Calculated properties

[HSE06 on r2SCAN+rVV10 geometries] a bilayer of H-MoSTe (Te-Mo-S from the bottom) on H-MoSTe (S-Mo-Te from the bottom) in AbA BaB stacking, sites lettered from the bottom, anions in capitals (remark: not checked against measurements): theoretical energy gap = 1.34 eV
[HSE06 on r2SCAN+rVV10 geometries] Pca21 Y:HfO₂ (12.5% Y on the cation sublattice, 3.12% compensating V_O on the O sublattice, dopants filling adjacent (001) cation planes in sequence), free of stress, Hf₂₈Y₄O₆₂ per cell, easiest unconstrained route found for 180° polarization switching in 32 formula units (remark: a more distorted form of the stress-free polar phase is lower): theoretical energy gap (at the transition state) = 5.30 eV
[HSE06 on r2SCAN+rVV10 geometries] bilayer of WSiGeN4 (N-Si-N-W-N-Ge-N from the bottom) on WSi2N4 in AbBcBbA BcCaCcB stacking, stacking sequence read from the bottom up, capital letters denote anions, lattice-matched by strain (remark: not checked against measurements): theoretical energy gap = 2.34 eV
[HSE06 on r2SCAN+rVV10 geometries] ZrO₂:S in the polar Pca21 orthorhombic phase, 1.56% anion-site substitution, free of stress, Zr₃₂O₆₃S per cell, easiest unconstrained route found for 180° polarization switching in 32 formula units: theoretical energy gap (at the transition state) = 4.66 eV
[HSE06 on r2SCAN+rVV10 geometries] lithium and yttrium co-doped ZnO, hexagonal BN-like polymorph with planarity enforced, 8.33% and 8.33% of cation sites respectively, zero stress, one Zn₄₀Li₄Y₄O₄₈ special quasirandom structure (SQS) (remark: this method missed its lab check): theoretical energy gap (counting any defect levels) = 2.63 eV
[HSE06 on r2SCAN+rVV10 geometries] Pca2₁ ZrO₂ with 12.5% Gd on cation sites, compensated by vacancies on 3.12% of O sites, coherent with the (111) plane of the polar phase at +2% biaxial strain, in its own most stable orientation, one SQS supercell (Zr₂₈Gd₄O₆₂) (remark: not checked against measurements; the best-oriented polar phase is strongly distorted; 4f levels left out): theoretical energy gap (counting any defect levels) = 5.06 eV
[DFT-PBEsol] calcium- and zirconium-codoped wurtzite GaN, with 16.7% and 16.7% of cation sites occupied, respectively, (0001) film, -2% biaxial strain, one Ga₃₂Ca₈Zr₈N₄₈ SQS (remark: the same calculation in HSE06 missed its lab check): theoretical energy gap (counting any defect levels) = 1.39 eV
[HSE06 on r2SCAN+rVV10 geometries] ZrO₂ in the tetragonal P42/nmc structure with La replacing 6.25% of the cations and F replacing 3.12% of the anions, zero stress, one Zr₃₀La₂O₆₂F₂ special quasirandom structure (SQS) (remark: not checked against measurements): theoretical energy gap (counting any defect levels) = 5.66 eV
[HSE06 on r2SCAN+rVV10 geometries] CaO:Mg (rock salt, 4 Mg_Ca in 16 f.u.), space group Cm, single quasi-random configuration, relaxed stress-free cell (remark: not checked against measurements): theoretical energy gap = 5.73 eV
[HSE06 on r2SCAN+rVV10 geometries] t-ZrO₂ (P42/nmc) with 12.5% Al on cation sites, compensating O vacancies on 3.12% of O sites, and the dopants clustered on neighbouring sites, no applied stress or strain, modeled with a Zr₂₈Al₄O₆₂ cell (remark: not checked against measurements): theoretical energy gap (counting any defect levels) = 5.30 eV
[DFT-PBEsol] antipolar Pbca-Hf₀.₂₅Zr₀.₇₅O₂ with 12.5% of the host cations replaced by scandium and 3.12% of the oxygen sites left vacant to compensate, zero stress, one Zr₂₁Hf₇Sc₄O₆₂ special quasirandom structure (SQS) (remark: not checked against measurements): theoretical energy gap (counting any defect levels) = 3.66 eV
[HSE06 on r2SCAN+rVV10 geometries] a bilayer of HfSSe (Se-Hf-S from the bottom) on HfS2 in AbC BaC stacking, sites lettered from the bottom, anions in capitals, strained to a common lattice (remark: not checked against measurements): theoretical energy gap = 1.35 eV
[DD-PBE0 on r2SCAN+rVV10 geometries] perovskite BaZrO3 with 1 La for Ba and 1 K for Ba in 8 formula units, lowest arrangement found, stress-free, space group P-4m2 (remark: not checked against measurements): theoretical energy gap = 5.22 eV
[HSE06 on r2SCAN+rVV10 geometries] a bilayer of PtSSe (Se-Pt-S from the bottom) on PtS2 in AbC BcA stacking, sites lettered from the bottom, anions in capitals, strained to a common lattice (remark: not checked against measurements): theoretical energy gap = 1.70 eV
[HSE06 on r2SCAN+rVV10 geometries] Pca2₁ ZrO₂ with 6.25% Mg on cation sites, compensated by vacancies on 3.12% of O sites, biaxially strained (+2%) (001) film, single Zr₃₀Mg₂O₆₂ SQS, coherent polarization reversal, O-crossing path through Pbcm (cation planes traversed) (remark: includes an atom's hop to another site): theoretical energy gap (at the transition state) = 4.64 eV
[HSE06 on r2SCAN+rVV10 geometries] Janus monolayer PbSnS₂ of SnS type with Sn–S in the top sublayer and Pb–S in the bottom sublayer, relaxed from a polar initial structure (remark: not checked against measurements): theoretical energy gap = 2.09 eV